[r²SCAN+rVV10] Br6 Mg1 Pd1 in Pnn2, orthorhombic: density = 4.85 g/cm³, cohesive energy = 2.65 eV/atom
[r²SCAN+rVV10] Tl2Zr(BO3)2 in P-3: density = 6.08 g/cm³, energy above competing phases = 12 meV/atom, cohesive energy = 6.14 eV/atom
[r²SCAN+rVV10] Cl2 Co1 in Fd-3m, cubic: density = 3.52 g/cm³, energy above competing phases = 16 meV/atom, cohesive energy = 3.60 eV/atom [experiment: Cl2 Co1 (R-3m): cohesive energy 3.42 eV per atom (heats of formation); Cl2 Co1 (hexagonal, R-3m): density 3.36 g/cm³ (298 K)]
[r2SCAN] BaPd2Ge2 in I4/mmm: density = 7.38 g/cm³, cohesive energy = 4.29 eV/atom, states at Fermi level = 0.55 per eV per atom
[r2SCAN] In1 Ni2 Sb1 Ti2 in R3m, rhombohedral: density = 7.22 g/cm³, cohesive energy = 4.42 eV/atom, states at Fermi level = 0.301 per eV per atom
[r2SCAN] Au1 Cs1 Na4 in I4/mcm, tetragonal: density = 2.67 g/cm³, energy above competing phases = 39 meV/atom, cohesive energy = 1.50 eV/atom, states at Fermi level = 0.34 per eV per atom
[r²SCAN+U] Al1 Cl5 Co1 in C2/c, monoclinic: density = 2.45 g/cm³, energy above competing phases = 44 meV/atom
[r2SCAN] LaCo2 in P6/mmm: density = 7.19 g/cm³, cohesive energy = 4.46 eV/atom, states at Fermi level = 0.275 per eV per atom
[r2SCAN] hexagonal LiZnSb: density = 5.31 g/cm³, energy above competing phases = -45 meV/atom, cohesive energy = 2.32 eV/atom [experiment: density 5.222 g/cm³ (GaGeLi type)]
[r2SCAN] In1 Na1 Se2 in P63/mmc, hexagonal: density = 5.01 g/cm³, energy above competing phases = 25 meV/atom, cohesive energy = 3.12 eV/atom
[r2SCAN] O6 Sc1 Sr2 V1 in Fm-3m, cubic: density = 4.99 g/cm³, energy above competing phases = 66 meV/atom, cohesive energy = 6.18 eV/atom
[PBE] Sc7 Ti1 Zr1 in Ama2, orthorhombic: density = 3.56 g/cm³, energy above competing phases = 25 meV/atom, cohesive energy = 4.46 eV/atom, states at Fermi level = 1.74 per eV per atom
[r2SCAN] Ba2 F6 Zn1 in Cmce, orthorhombic: density = 5.56 g/cm³, energy above competing phases = -1 meV/atom, cohesive energy = 4.87 eV/atom
[r2SCAN] NiRh in I41/amd: density = 10.81 g/cm³, energy above competing phases = 29 meV/atom, cohesive energy = 5.02 eV/atom, states at Fermi level = 1.46 per eV per atom
[PBE] CaCu3Pt4O12 in Im-3: density = 9.14 g/cm³, energy above competing phases = 72 meV/atom, cohesive energy = 4.33 eV/atom
[PBE] Hg1 N1 Nd3 in Pm-3m, cubic: density = 8.52 g/cm³, energy above competing phases = -26 meV/atom, states at Fermi level = 0.71 per eV per atom
[r²SCAN+U] As3 Cs3 Ni2 O10 in P1, triclinic: density = 4.49 g/cm³, energy above competing phases = 17 meV/atom
[r2SCAN] Ba1 Gd1 H6 Rb1 in Imm2, orthorhombic: density = 3.96 g/cm³, energy above competing phases = 114 meV/atom, cohesive energy = 2.77 eV/atom
[r²SCAN+rVV10] ordered Cs0.5Li0.5Cl in C2/c, monoclinic: density = 3.03 g/cm³, energy above competing phases = 2 meV/atom, cohesive energy = 3.49 eV/atom
[r²SCAN+rVV10] In2Te3 in P21: density = 5.36 g/cm³, cohesive energy = 2.87 eV/atom [experiment: In2Te3 (F-43m): density 5.8 g/cm³, cohesive energy 2.72 eV per atom (heats of formation)]
[r2SCAN] Li1 Na1 Te1 in P63/mmc, hexagonal, no spin: density = 3.51 g/cm³, cohesive energy = 2.77 eV/atom
[PBE] B2 Ni1 S2 in P3m1, trigonal: density = 4.16 g/cm³, energy above competing phases = 360 meV/atom, cohesive energy = 4.70 eV/atom
[r²SCAN+rVV10] Bi3 In1 Se6 in P21/m, monoclinic: density = 7.15 g/cm³, cohesive energy = 3.11 eV/atom
[r²SCAN+rVV10] Be2 C2 Mn1 in P-3m1, trigonal: density = 4.28 g/cm³, energy above competing phases = 145 meV/atom, cohesive energy = 5.39 eV/atom, states at Fermi level = 0.05 per eV per atom
[r²SCAN+U+rVV10] MnCl2 in P-1: density = 3.12 g/cm³, energy above competing phases = 8 meV/atom [experiment: MnCl2 (scacchite, R-3m): density 2.98 g/cm³ (specific gravity)]
[r²SCAN+rVV10] Cs3(OH)3·2H2O in Imm2, orthorhombic: density = 3.98 g/cm³, energy above competing phases = 17 meV/atom, cohesive energy = 3.55 eV/atom
[r²SCAN+rVV10] PbTa2O5F2 in Fmm2: density = 9.03 g/cm³, energy above competing phases = 80 meV/atom, cohesive energy = 6.48 eV/atom
[r²SCAN+rVV10] Br2 I2 Nb1 in Cm, monoclinic: density = 5.14 g/cm³, energy above competing phases = 30 meV/atom, cohesive energy = 3.33 eV/atom
[r2SCAN] Ru3 Th7 in P63mc, hexagonal: density = 11.82 g/cm³, energy above competing phases = -54 meV/atom, cohesive energy = 6.47 eV/atom, states at Fermi level = 0.91 per eV per atom
[r2SCAN] Ge2 Y1 in I41/amd, tetragonal: density = 5.99 g/cm³, energy above competing phases = 121 meV/atom, cohesive energy = 4.53 eV/atom, states at Fermi level = 0.34 per eV per atom
[r2SCAN] Ba1 Cu2 S2 in P-3m1, trigonal: density = 5.44 g/cm³, cohesive energy = 4.18 eV/atom
[r2SCAN] Cr1 Ni1 O3 in R-3, rhombohedral: density = 5.62 g/cm³, states at Fermi level = 0.22 per eV per atom